DFT results

## α-cristobalite SiO2(101) with 4.9 single silanols per nm², surface O atom (bonded to H and Si, and to Al of the adsorbate; 0.1 Å below the adsorbate-free surface's top heavy atom) beside the adsorbed product of the step O-AlEt2* → O-AlHEt* + CH2=CH2 (earlier: AlEt3 monomer binds at O-H and loses Et as C2H6), coverage 0.61 per nm²
r2SCAN+rVV10 results
remark: the product may have lower forms
bond length O-H: 0.97 Å
bond length O-Si: 1.69 Å
bond length O-Al (to the adsorbate): 1.99 Å